At the r2SCAN level, Ni$_{2}$Pt$_{4}$GeSi$_{5}$ (space group Pm) (remark: doubtful: it includes the strain energy of another functional's geometry) shows a mixing energy relative to Ni$_{6}$GeSi$_{5}$ and Pt$_{6}$GeSi$_{5}$ in the Pm structure of 32.93 meV per atom.